Computed values

| Formula | System | Functional | Remark | Result |
|---|---|---|---|---|
| amorphous Ga2O3 | O atom (neighbours Ga at 1.89 Å (which has 4 O), Ga at 2.05 Å (5 O); H at 1.005 Å; 1.01 Å from the defect) at interstitial H (charge 0; as a hydroxyl; nearest metals Ga at 2.1 Å, Ga at 2.4 Å, Ga at 2.6 Å, Ga at 2.9 Å and Ga at 3.4 Å) | DFT-r2SCAN | a learned potential made the glass; this form is never the stable one in HSE06 | local s spin magnetization inside the PAW sphere 0.010 electrons; α minus β p-electron population in the atom's PAW sphere 0.073 electrons |
| amorphous In-Ga-Zn oxide (In:Ga:Zn = 10:1:1) | O atom (neighbours Ga at 1.86 Å (which has 3 O), Zn at 2.08 Å (4 O), In at 2.20 Å (5 O), In at 2.39 Å (6 O); 2.21 Å from the defect) at an O vacancy (charge +1; the missing O was bonded to 2 Ga and 1 Zn; nearest metals Ga at 1.8 Å, Ga at 1.9 Å, Zn at 2.1 Å, Ga at 3.2 Å and In at 3.5 Å) | LAK on r²SCAN geometries | a learned potential made the glass; it may ionize in a larger cell; this form is never the stable one in HSE06 | local s spin magnetization inside the PAW sphere 0.007 electrons; α minus β p-electron population in the atom's PAW sphere 0.044 electrons |
| amorphous In-Ga-Zn oxide (In:Ga:Zn = 1:3:2) | O atom (neighbours Ga at 1.92 Å (which has 3 O), Ga at 1.99 Å (4 O), Zn at 2.09 Å (5 O), In at 2.29 Å (5 O); 2.83 Å from the defect) at an O vacancy holding one H (charge 0; as H on metal; the missing O was bonded to 2 Ga and 1 Zn; nearest metals Ga at 1.7 Å, Zn at 1.9 Å, Ga at 1.9 Å, Ga at 2.9 Å and Zn at 3.5 Å) | DFT-r2SCAN | a learned potential made the glass; this form is never the stable one in HSE06 | local s spin magnetization inside the PAW sphere 0.004 electrons; α minus β p-electron population in the atom's PAW sphere 0.032 electrons |
| InGaZnO$_{4}$ (amorphous) | O atom (neighbours Ga at 1.86 Å (which has 4 O), Zn at 1.91 Å (4 O), Ga at 1.93 Å (5 O); 2.43 Å from the defect) at interstitial H (charge 0; as H on metal; nearest metals Zn at 1.8 Å, Zn at 2.4 Å, Ga at 2.4 Å, In at 2.5 Å and In at 2.9 Å) | HSE06 on r²SCAN geometries | a learned potential made the glass; this form is never the stable one in HSE06 | local s spin magnetization inside the PAW sphere 0.004 electrons; α minus β p-electron population in the atom's PAW sphere 0.079 electrons |
| amorphous In-Ga oxide (In:Ga = 1:5) | Ga atom (neighbours O at 1.84, 1.84, 1.86 and 1.89 Å; nearest metal Ga at 2.92 Å; 4.32 Å from the defect) at an O vacancy (charge +1; the missing O was bonded to 1 In and 2 Ga; nearest metals Ga at 1.8 Å, In at 2.0 Å, Ga at 2.5 Å, Ga at 3.4 Å and Ga at 3.5 Å) | LAK on r²SCAN geometries | a learned potential made the glass | local s spin magnetization inside the PAW sphere 0.005 electrons; α minus β p-electron population in the atom's PAW sphere 0.005 electrons; d spin density integrated over the atom's PAW sphere 0.001 electrons |
| amorphous indium-zinc oxide (1:1 In:Zn) | Zn atom (neighbours O at 1.95, 1.99, 2.04 and 2.09 Å; nearest metal Zn at 2.80 Å; 2.08 Å from the defect) at an O vacancy (charge +1; the missing O was bonded to 2 In and 1 Zn; nearest metals In at 2.0 Å, Zn at 2.1 Å, In at 2.2 Å, In at 3.1 Å and In at 3.3 Å) | HSE06 on r²SCAN geometries | a learned potential made the glass; it may ionize in a larger cell; this form is never the stable one in HSE06 | local s spin magnetization inside the PAW sphere 0.004 electrons; α minus β p-electron population in the atom's PAW sphere 0.007 electrons; d spin density integrated over the atom's PAW sphere 0.005 electrons |
| amorphous In-Ga-Zn oxide (In:Ga:Zn = 1:3:6) | O atom (neighbours Zn at 1.89 Å (which has 2 O), Zn at 1.97 Å (4 O), Zn at 1.99 Å (4 O), Zn at 2.03 Å (4 O); 3.07 Å from the defect) at an O vacancy holding one H (charge 0; as H on metal; the missing O was bonded to 1 Ga and 3 Zn; nearest metals Zn at 1.8 Å, Ga at 1.9 Å, Zn at 2.2 Å, Zn at 2.7 Å and Zn at 3.5 Å) | DFT-r2SCAN | a learned potential made the glass; it may ionize in a larger cell; this form is never the stable one in HSE06 | local s spin magnetization inside the PAW sphere 0.006 electrons; α minus β p-electron population in the atom's PAW sphere 0.052 electrons |
| amorphous gallium-zinc oxide (5:1 Ga:Zn) | Ga atom (neighbours O at 1.81, 1.82, 1.87 and 1.89 Å; nearest metal Ga at 3.02 Å; 5.18 Å from the defect) at an O vacancy holding one H (charge 0; as H on metal; the missing O was bonded to 3 Ga; nearest metals Ga at 1.8 Å, Ga at 1.9 Å, Ga at 2.8 Å, Ga at 2.9 Å and Zn at 3.4 Å) | DFT-r2SCAN | a learned potential made the glass; the structure isn't a minimum in HSE06; this form is never the stable one in HSE06 | local s spin magnetization inside the PAW sphere 0.002 electrons; α minus β p-electron population in the atom's PAW sphere 0.003 electrons; d spin density integrated over the atom's PAW sphere 0.002 electrons |
| amorphous gallium-zinc oxide (2:1 Ga:Zn) | Ga atom (neighbours O at 1.91, 1.91, 1.95, 2.00 and 2.08 Å; nearest metal Zn at 2.89 Å; 4.31 Å from the defect) at an O vacancy (charge +1; the missing O was bonded to 2 Ga and 1 Zn; nearest metals Ga at 1.7 Å, Ga at 1.8 Å, Zn at 2.2 Å, Zn at 3.0 Å and Ga at 3.0 Å) | HSE06 on r²SCAN geometries | a learned potential made the glass; this form is never the stable one in HSE06 | local s spin magnetization inside the PAW sphere 0.005 electrons; α minus β p-electron population in the atom's PAW sphere 0.004 electrons; d spin density integrated over the atom's PAW sphere 0.001 electrons |
| amorphous indium-gallium oxide (2:1 In:Ga) | In atom (neighbours O at 2.04, 2.06, 2.14, 2.28 and 2.30 Å; nearest metal Ga at 3.29 Å; 5.08 Å from the defect) at an O vacancy (charge +1; the missing O was bonded to 1 In and 2 Ga; nearest metals Ga at 2.1 Å, Ga at 2.5 Å, In at 2.6 Å, In at 3.3 Å and Ga at 3.3 Å) | DFT-r2SCAN | a learned potential made the glass; it may ionize in a larger cell; this form is never the stable one in HSE06 | local s spin magnetization inside the PAW sphere 0.008 electrons; α minus β p-electron population in the atom's PAW sphere 0.003 electrons; d spin density integrated over the atom's PAW sphere 0.001 electrons |
| amorphous In-Ga-Zn oxide (In:Ga:Zn = 3:2:1) | O atom (neighbours Ga at 1.84 Å (which has 3 O), Zn at 1.93 Å (4 O), In at 2.15 Å (5 O); 3.18 Å from the defect) at an O vacancy (charge +1; the missing O was bonded to 2 In, 1 Ga and 1 Zn; nearest metals Ga at 2.0 Å, Zn at 2.5 Å, In at 2.7 Å, In at 3.1 Å and In at 3.6 Å) | LAK on r²SCAN geometries | a learned potential made the glass; it may ionize in a larger cell; this form is never the stable one in HSE06 | local s spin magnetization inside the PAW sphere 0.008 electrons; α minus β p-electron population in the atom's PAW sphere 0.047 electrons |
| amorphous indium-zinc oxide (1:3 In:Zn) | O atom (neighbours Zn at 1.94 Å (which has 4 O), Zn at 1.98 Å (4 O), Zn at 2.08 Å (4 O), In at 2.13 Å (3 O); 4.25 Å from the defect) at an O vacancy holding one H (charge 0; as H on metal; the missing O was bonded to 2 In and 2 Zn; nearest metals Zn at 2.0 Å, In at 2.1 Å, In at 2.4 Å, Zn at 3.0 Å and Zn at 3.1 Å) | DFT-r2SCAN | a learned potential made the glass; this form is never the stable one in HSE06 | local s spin magnetization inside the PAW sphere 0.004 electrons; α minus β p-electron population in the atom's PAW sphere 0.062 electrons |
| non-crystalline In–Ga–Zn oxide with [In]:[Ga]:[Zn] = 1:1:2 | O atom (neighbours Ga at 1.85 Å (which has 3 O), Ga at 1.86 Å (4 O), Zn at 1.97 Å (4 O); 3.17 Å from the defect) at an O vacancy (charge +1; the missing O was bonded to 1 Ga and 2 Zn; nearest metals Ga at 1.9 Å, Zn at 2.1 Å, Zn at 2.5 Å, Zn at 3.2 Å and Ga at 3.3 Å) | DFT-r2SCAN | a learned potential made the glass; this form is never the stable one in HSE06 | local s spin magnetization inside the PAW sphere 0.005 electrons; α minus β p-electron population in the atom's PAW sphere 0.053 electrons |
| non-crystalline In–Ga–Zn oxide with [In]:[Ga]:[Zn] = 1:1:4 | O atom (neighbours Ga at 1.90 Å (which has 3 O), In at 2.10 Å (4 O), In at 2.20 Å (6 O), Zn at 2.24 Å (4 O); 2.75 Å from the defect) at an O vacancy (charge +1; the missing O was bonded to 1 In, 1 Ga and 1 Zn; nearest metals Ga at 1.7 Å, In at 2.1 Å, Zn at 2.4 Å, In at 3.5 Å and In at 3.5 Å) | HSE06 on r²SCAN geometries | a learned potential made the glass; it may ionize in a larger cell; this form is never the stable one in HSE06 | local s spin magnetization inside the PAW sphere 0.006 electrons; α minus β p-electron population in the atom's PAW sphere 0.035 electrons |
| non-crystalline In–Ga–Zn oxide with [In]:[Ga]:[Zn] = 3:1:1 | In atom (neighbours O at 2.11, 2.11, 2.18, 2.21 and 2.31 Å; nearest metal Zn at 3.07 Å; 1.97 Å from the defect) with the most spin in its sphere at an O vacancy (charge +1; the missing O was bonded to 3 In; nearest metals In at 2.0 Å, In at 2.1 Å, In at 2.3 Å, In at 3.3 Å and Ga at 3.6 Å) | HSE06 on r²SCAN geometries | a learned potential made the glass; it may ionize in a larger cell; this form is never the stable one in HSE06 | local s spin magnetization inside the PAW sphere 0.049 electrons; α minus β p-electron population in the atom's PAW sphere 0.030 electrons; d spin density integrated over the atom's PAW sphere 0.011 electrons |
| amorphous In-Ga-Zn oxide (In:Ga:Zn = 2:3:1) | In atom (neighbours O at 2.07, 2.13, 2.16, 2.29, 2.34, 2.35 and 2.63 Å; nearest metal In at 3.20 Å; 5.88 Å from the defect) at an O vacancy (charge +1; the missing O was bonded to 2 In, 1 Ga and 1 Zn; nearest metals Zn at 1.6 Å, In at 1.9 Å, In at 2.4 Å, Ga at 2.6 Å and Ga at 3.7 Å) | LAK on r²SCAN geometries | a learned potential made the glass; it may ionize in a larger cell; this form is never the stable one in HSE06 | local s spin magnetization inside the PAW sphere 0.002 electrons; α minus β p-electron population in the atom's PAW sphere 0.001 electrons; d spin density integrated over the atom's PAW sphere 0.000 electrons |